At the r2SCAN meta-GGA level, Au3 Ba2 Ga1 (space group Pmm2) (remark: without LO-TO splitting) shows an ω_max(Γ) of 175 cm-1. According to optPBE-vdW, Ga5 Mg1 (space group R32) has a D(E) averaged from about 0.2 eV below to about 0.2 eV above EF of 0.376 states/eV per atom.